{"compound": "HfPd2", "space_group": "I4/mmm", "system": "(103) surface", "method": "r²SCAN", "WF [eV]": 4.2}
{"compound": "Sc₄Pt₇Si₂", "space_group": "Pbam", "method": "r²SCAN", "net spin moment [μB per atom]": 0.0}
{"compound": "Re3CoSi4", "space_group": "R3", "system": "(0001) surface, no spin", "method": "r²SCAN", "surface formation energy [J/m2]": 2.2}
{"compound": "Mg₃Mo₄N₈", "space_group": "P6₃/mmc", "system": "neutral vacant N site", "method": "r²SCAN", "change in total supercell magnetisation on introducing a vacancy [Bohr magnetons]": 0.00}